Compound & Case & Method & ⟨r(Sb–O_phosphoryl)⟩ [Å] & Sb–O(H) bond length (avg.) [Å] & Average Sb–O distance to the coordinated water molecules [Å] & Hydrogen-bond number N$_{HB}$ (donor: solute, acceptor: outer waters) & Number of solute–outer water hydrogen bonds with the solute as acceptor \\
\hline
aqueous-phase [Sb(H$_2$PO$_4$)$_2$(OH)(H$_2$O)] & seesaw, singlet, ligand bound by 2 phosphoryl O, protonated at phosphoryl O ×4; ligand, in any protonation state: phosphate & B3LYP-D4/C-PCM with 12 explicit outer waters & 2.093 & 2.020 & 2.409 & 5 & 6 \\